Computed values

We ran PBEsol on the band of the antisymmetric Mo-F stretch of F bonded to Mo (mixed with the bend of OH bonded to two Al; the lower in wavenumber of 2 such; one mode per cell) at the reacting site after the step O-H* + MoF6 → O-MoF5* + HF on hydroxylated α-Al2O3(0001), with 15.3 bridging OH per nm² (1.4 nm² cell) (remark: not checked against measurements; the product may have lower forms; less sure, as it couples to atoms that were held; rough, from few k-points) and found that its infrared intensity (per cell, summed over both in-plane directions) is 70 km/mol.

When the reaction Hf(NMe2)4 → Hf(NMe2)3* + NMe2* (Hf(NMe2)4 = tetrakis(dimethylamido)hafnium) at a full inhibitor layer of benzaldehyde (bound by benzaldehyde → C7H5O* + ½ H2; 2.0 per nm²) on bare W(110) slab (lateral cell area 1.48 nm², under 10 Pa of gas) is calculated with transition-state theory on r2SCAN+rVV10 (remark: not checked against measurements; from a constrained structure, not a true saddle; the inhibitors move aside, over an unknown barrier; with estimated vibrations), the log10 of the net rate per site in s⁻¹, ignoring competing reactions (150 °C) is -6.6, the log10 of the net rate per site in s⁻¹, ignoring competing reactions (250 °C) is -6.7 and the log10 of the net rate per site in s⁻¹, ignoring competing reactions (350 °C) is -6.7.

When the gas-phase reaction YI3 + NH3 → YI2(NH2) + HI is calculated with CCSD(T)//PBE0-D3(BJ) (remark: not checked against measurements), the reaction enthalpy at 298 K is 99.6 kJ/mol.

We ran CCSD(T)//ωB97X-D3(BJ) on the gas-phase dissociative ionization e⁻ + Al(iPr)Cl → Al(iPr)⁺ + Cl + 2 e⁻ (remark: not checked against measurements) and found that its thermochemical threshold energy at 0 K is 10.94 eV.

We ran r2SCAN+rVV10 on a 5-layer stack of InSe in AbbA CaaC AbbA CaaC AbbA stacking (bottom-up stacking notation, uppercase anions) and found that its spacing between the facing atomic planes of layers 1 and 2 (from the bottom) is 3.126 Å, its spacing between the facing atomic planes of layers 2 and 3 (from the bottom) is 3.115 Å, its spacing between the facing atomic planes of layers 3 and 4 (from the bottom) is 3.115 Å and its spacing between the facing atomic planes of layers 4 and 5 (from the bottom) is 3.126 Å.

We ran r2SCAN+rVV10 on an antiparallel bilayer of PtSe2 in AbC CbA stacking (at -4% biaxial strain, sites lettered from the bottom, anions in capitals) (remark: not checked against measurements) and found that its energy relative to AbC AcB stacking is 79.92 meV per unit cell and its interlayer spacing between the facing atomic planes is 3.857 Å.

When the initial uptake of GeH4 with no inhibitor on bare Si(100), with buckled dimers (p(2×2)) versus amorphous Si2N2O with 1.7 NH2, 3.4 OH and 3.4 NH per nm² (precursor at 10 Pa) is calculated with transition-state theory on HSE06-D3(BJ)//r2SCAN+rVV10 (no better than guessing on published processes) (remark: r2SCAN+rVV10 missed its lab check on sticking probabilities; first steps on ideal surfaces, not a film's selectivity; one patch of a glass that a learned potential made; the slab has a lower form; this approach missed its lab check on selectivity; uptake on bare Si may be too low), the log10 of the uptake rate on bare Si over that on Si2N2O (400 °C) is 11.8, the log10 of the uptake rate on bare Si over that on Si2N2O (500 °C) is 10.4 and the log10 of the uptake rate on bare Si over that on Si2N2O (600 °C) is 8.9.

We ran r2SCAN+rVV10 on rescaled rev-vdW-DF2 geometries on subsurface interstitial C in stepped Mo(321) (C areal density 1.8 nm⁻², energetically preferred site in the top 2.15 Å of the solid) (remark: the same calculation in rev-vdW-DF2 missed its lab check on pure metals) and found that its absorption energy (C taken from gaseous CH4 minus 2 H2, negative if exothermic) is 1.97 eV and its energy relative to C on the surface is 0.84 eV.